Task: estimate the r²SCAN result for CoPS in Pca2_1, no. 29.
Answer: shear modulus 138 GPa, Young's modulus 321 GPa, Poisson ratio 0.16, density 5.13 g/cm³, hydrostatic bulk modulus 159 GPa and universal anisotropy index 0.21
In experiments on CoPS (pyrite-type derivative), the density is 5.08 g/cm³ (298 K, tetragonal, X-ray density).

Task: estimate the r²SCAN result for Y2RuAu in P4/mmm, no. 123.
Answer: shear modulus 39.3 GPa, Young's modulus 105 GPa, Poisson ratio 0.33, density 9.28 g/cm³, hydrostatic bulk modulus 104 GPa and universal anisotropy index 0.26

Q: What does r2SCAN+U give for double perovskite Ca2MnReO6 in P21/c?
A: The shear modulus is 65.6 GPa, the Young's modulus is 170 GPa, the Poisson ratio is 0.30, the density is 5.83 g/cm³, the hydrostatic bulk modulus is 141 GPa and the universal anisotropy index is 0.12.

Q: What does r²SCAN give for BiMnS2Cl in Pnma, no. 62?
A: The shear modulus is 25.0 GPa, the Young's modulus is 62.4 GPa, the Poisson ratio is 0.25, the density is 5.34 g/cm³, the hydrostatic bulk modulus is 40.3 GPa and the universal anisotropy index is 0.22.

Task: estimate the r2SCAN+rVV10 result for Ag2InGaTe4 in I-4, no. 82.
Answer: shear modulus 15.3 GPa, Young's modulus 41.4 GPa, Poisson ratio 0.35, density 5.95 g/cm³, hydrostatic bulk modulus 46.8 GPa and universal anisotropy index 0.85

Q: What does r²SCAN give for Ti4CoNi in P4/mmm, no. 123?
A: The shear modulus is 71.7 GPa, the Young's modulus is 185 GPa, the Poisson ratio is 0.29, the density is 5.93 g/cm³, the hydrostatic bulk modulus is 146 GPa and the universal anisotropy index is 0.17.

Q: What does r2SCAN+rVV10 give for V2O5 in Pnma?
A: The shear modulus is 11.0 GPa, the Young's modulus is 28.9 GPa, the Poisson ratio is 0.31, the density is 3.00 g/cm³, the hydrostatic bulk modulus is 21.7 GPa and the universal anisotropy index is 1.4.
As measured, V2O5 (Pmmn) has a bulk modulus of 50 GPa. As measured, V2O5 (orthorhombic, Pmmn) has a density of 3.36 g/cm³.

Task: estimate the r²SCAN result for Fe2P-type Mn2P in P-62m.
Answer: shear modulus 87.4 GPa, Young's modulus 208 GPa, Poisson ratio 0.19, density 6.27 g/cm³, hydrostatic bulk modulus 110 GPa and universal anisotropy index 0.18
Experiment gives it a density of 6.32 g/cm³ (Fe2P type).

Q: What does r²SCAN give for PrP3O9·3H2O in P-6, no. 174?
A: The shear modulus is 22.8 GPa, the Young's modulus is 58.4 GPa, the Poisson ratio is 0.28, the density is 3.03 g/cm³, the hydrostatic bulk modulus is 37.4 GPa and the universal anisotropy index is 1.3.
In experiments on it, the density is 2.988 g/cm³ (calculated from measured unit cell, X-ray).

Task: estimate the r²SCAN result for Sc5CS5 in C2/m, no. 12.
Answer: shear modulus 69.2 GPa, Young's modulus 168 GPa, Poisson ratio 0.21, density 3.31 g/cm³, hydrostatic bulk modulus 97.6 GPa and universal anisotropy index 0.23

Task: estimate the r²SCAN result for Pd9AuAl2 in P4/mmm, no. 123.
Answer: shear modulus 44.5 GPa, Young's modulus 123 GPa, Poisson ratio 0.39, density 11.3 g/cm³, hydrostatic bulk modulus 180 GPa and universal anisotropy index 2.2

Task: estimate the r²SCAN result for Li2TiGeO5 in P4/nmm, no. 129.
Answer: shear modulus 56.6 GPa, Young's modulus 144 GPa, Poisson ratio 0.27, density 3.68 g/cm³, hydrostatic bulk modulus 94.6 GPa and universal anisotropy index 1.0